| crystal | symmetry | method | result |
|---|---|---|---|
| As4 Br4 S1 Se3 | Cm, #8 | HSE06+D3 | mean distance from Se to its 3 nearest neighbours 2.580 Å; mean distance from S to its 3 nearest neighbours 2.437 Å |
| Ge4 S3 Se1 | Pm, #6 | r2SCAN+rVV10 | mean distance from Se to its 3 nearest neighbours 2.542 Å; mean distance from S to its 3 nearest neighbours 2.435 Å |
| Cr3 Rb3 S5 Se1 | Cm, #8 | HSE | mean distance from Se to its 3 nearest neighbours 2.564 Å; mean distance from S to its 3 nearest neighbours 2.464 Å |
| Ga2SeS | C2/m | HSE06+D3 | mean distance from Se to its 3 nearest neighbours 2.448 Å |
| In3 P1 Se3 Te1 Zn1 | P1, #1 | HSE | mean distance from Se to its 3 nearest neighbours 2.597 Å |
| Bi2 Cl1 In1 Se3 Te1 | Cm, #8 | GGA-PBEsol | mean distance from Se to its 3 nearest neighbours 2.801 Å; mean distance from Te to its 3 nearest neighbours 2.941 Å |
| In2 Se1 Te1 | Cm, #8 | r2SCAN+D3(BJ) | mean distance from Se to its 3 nearest neighbours 2.659 Å; mean distance from Te to its 3 nearest neighbours 2.832 Å |
| Pt2 S6 Se1 Sn2 Te1 | Cm, #8 | r2SCAN+D3(BJ) | mean distance from Se to its 3 nearest neighbours 2.477 Å; mean distance from Te to its 3 nearest neighbours 2.612 Å |
| In2Ga2Se3Te | Cm | r2SCAN+D3(BJ) | mean distance from Se to its 3 nearest neighbours 2.574 Å |
| Bi1 S1 Sb1 Se2 | C2/m, #12 | r2SCAN+D3(BJ) | mean distance from Se to its 3 nearest neighbours 2.920 Å |
| Ge1 Li2 Se4 Sn1 | Cm, #8 | HSE | mean distance from Se to its 3 nearest neighbours 2.517 Å |